{"compound": "P5SY6", "space_group": "No. 12", "method": "r²SCAN", "bare intraband plasma frequency ħω_p [eV]": 3.48, "lowest plasmon energy [eV]": 1.07, "spectral width of the transmission window above the plasmon [eV]": 0.51, "solar-weighted absorptance of an optically thick sample [%]": 64, "fraction of daylight transmitted by a 10-nm-thick film [%]": 45, "width of the photon-energy range with hyperbolic dispersion [eV]": 0.00}
{"compound": "SrPdCu2", "space_group": "Pmmn", "method": "r²SCAN", "bare intraband plasma frequency ħω_p [eV]": 4.38, "minimum unscreened plasma energy over polarizations [eV]": 2.84, "lowest plasmon energy [eV]": 6.84, "plasmonic figure of merit −ε′/ε″ at 633 nm": 0.38, "solar-weighted absorptance of an optically thick sample [%]": 40, "fraction of daylight transmitted by a 10-nm-thick film [%]": 40}
{"compound": "Sc4ZnGaAl2", "space_group": "R-3m", "method": "r²SCAN", "bare intraband plasma frequency ħω_p [eV]": 3.52, "minimum unscreened plasma energy over polarizations [eV]": 3.36, "lowest plasmon energy [eV]": 14.16, "plasmonic figure of merit −ε′/ε″ at 633 nm": 0.03, "solar-weighted absorptance of an optically thick sample [%]": 45, "fraction of daylight transmitted by a 10-nm-thick film [%]": 19}
{"compound": "Sb5Y4Zr", "space_group": "No. 139", "method": "r2SCAN+rVV10", "bare intraband plasma frequency ħω_p [eV]": 2.83, "minimum unscreened plasma energy over polarizations [eV]": 2.24, "lowest plasmon energy [eV]": 15.32, "solar-weighted absorptance of an optically thick sample [%]": 59, "fraction of daylight transmitted by a 10-nm-thick film [%]": 35, "width of the photon-energy range with hyperbolic dispersion [eV]": 0.00}
{"compound": "Fe3Pd2", "space_group": "P4/mmm", "method": "r²SCAN", "bare intraband plasma frequency ħω_p [eV]": 6.18, "minimum unscreened plasma energy over polarizations [eV]": 5.85, "plasmonic figure of merit −ε′/ε″ at 633 nm": 0.35, "solar-weighted absorptance of an optically thick sample [%]": 35, "fraction of daylight transmitted by a 10-nm-thick film [%]": 23, "width of the photon-energy range with hyperbolic dispersion [eV]": 0.00}
{"compound": "Sr2Cu3InSn4", "space_group": "P-4m2", "method": "r²SCAN", "bare intraband plasma frequency ħω_p [eV]": 4.47, "minimum unscreened plasma energy over polarizations [eV]": 2.26, "lowest plasmon energy [eV]": 12.28, "solar-weighted absorptance of an optically thick sample [%]": 44, "fraction of daylight transmitted by a 10-nm-thick film [%]": 22, "width of the photon-energy range with hyperbolic dispersion [eV]": 0.04}
{"compound": "C2TeY4", "space_group": "No. 166", "method": "r2SCAN+rVV10", "bare intraband plasma frequency ħω_p [eV]": 2.07, "minimum unscreened plasma energy over polarizations [eV]": 0.94, "lowest plasmon energy [eV]": 15.47, "solar-weighted absorptance of an optically thick sample [%]": 66, "fraction of daylight transmitted by a 10-nm-thick film [%]": 44, "width of the photon-energy range with hyperbolic dispersion [eV]": 0.00}
{"compound": "Au2BaGa6", "space_group": "No. 123", "method": "r²SCAN", "bare intraband plasma frequency ħω_p [eV]": 5.98, "minimum unscreened plasma energy over polarizations [eV]": 3.82, "lowest plasmon energy [eV]": 11.92, "plasmonic figure of merit −ε′/ε″ at 633 nm": 0.47, "solar-weighted absorptance of an optically thick sample [%]": 24, "fraction of daylight transmitted by a 10-nm-thick film [%]": 17}
{"compound": "Bi5HfLa3", "space_group": "No. 193", "method": "r2SCAN+rVV10", "bare intraband plasma frequency ħω_p [eV]": 3.07, "minimum unscreened plasma energy over polarizations [eV]": 1.78, "lowest plasmon energy [eV]": 13.23, "solar-weighted absorptance of an optically thick sample [%]": 49, "fraction of daylight transmitted by a 10-nm-thick film [%]": 21, "width of the photon-energy range with hyperbolic dispersion [eV]": 0.00}
{"compound": "S6Ta3Te2W", "space_group": "No. 44", "method": "r2SCAN+rVV10", "bare intraband plasma frequency ħω_p [eV]": 2.20, "minimum unscreened plasma energy over polarizations [eV]": 0.41, "lowest plasmon energy [eV]": 21.05, "solar-weighted absorptance of an optically thick sample [%]": 68, "fraction of daylight transmitted by a 10-nm-thick film [%]": 52, "width of the photon-energy range with hyperbolic dispersion [eV]": 0.37}
{"compound": "Ni2Sc3Y", "space_group": "No. 26", "method": "r²SCAN", "bare intraband plasma frequency ħω_p [eV]": 2.53, "minimum unscreened plasma energy over polarizations [eV]": 1.82, "lowest plasmon energy [eV]": 12.80, "plasmonic figure of merit −ε′/ε″ at 633 nm": 0.07, "solar-weighted absorptance of an optically thick sample [%]": 45, "fraction of daylight transmitted by a 10-nm-thick film [%]": 29}
{"compound": "Ag8Al2Zn3", "space_group": "No. 12", "method": "r²SCAN", "bare intraband plasma frequency ħω_p [eV]": 5.36, "minimum unscreened plasma energy over polarizations [eV]": 5.02, "lowest plasmon energy [eV]": 7.56, "plasmonic figure of merit −ε′/ε″ at 633 nm": 0.92, "solar-weighted absorptance of an optically thick sample [%]": 26, "fraction of daylight transmitted by a 10-nm-thick film [%]": 26}
{"compound": "Au3Y2Zn2", "space_group": "No. 63", "method": "r²SCAN", "bare intraband plasma frequency ħω_p [eV]": 3.87, "minimum unscreened plasma energy over polarizations [eV]": 2.59, "lowest plasmon energy [eV]": 12.41, "plasmonic figure of merit −ε′/ε″ at 633 nm": 0.91, "solar-weighted absorptance of an optically thick sample [%]": 32, "fraction of daylight transmitted by a 10-nm-thick film [%]": 35}
{"compound": "FePdPtRh", "space_group": "No. 119", "method": "r²SCAN", "bare intraband plasma frequency ħω_p [eV]": 4.82, "minimum unscreened plasma energy over polarizations [eV]": 4.75, "plasmonic figure of merit −ε′/ε″ at 633 nm": 0.30, "solar-weighted absorptance of an optically thick sample [%]": 33, "fraction of daylight transmitted by a 10-nm-thick film [%]": 13, "width of the photon-energy range with hyperbolic dispersion [eV]": 0.00}
{"compound": "AuNiPt4", "space_group": "No. 123", "method": "r²SCAN", "bare intraband plasma frequency ħω_p [eV]": 6.67, "minimum unscreened plasma energy over polarizations [eV]": 5.86, "plasmonic figure of merit −ε′/ε″ at 633 nm": 0.88, "solar-weighted absorptance of an optically thick sample [%]": 25, "fraction of daylight transmitted by a 10-nm-thick film [%]": 23, "width of the photon-energy range with hyperbolic dispersion [eV]": 0.00}
{"compound": "B2MnW2", "space_group": "No. 127", "method": "r²SCAN", "bare intraband plasma frequency ħω_p [eV]": 4.22, "minimum unscreened plasma energy over polarizations [eV]": 3.73, "solar-weighted absorptance of an optically thick sample [%]": 41, "fraction of daylight transmitted by a 10-nm-thick film [%]": 21, "width of the photon-energy range with hyperbolic dispersion [eV]": 0.00, "average imaginary part of the interband relative permittivity (800–2500 nm)": 43}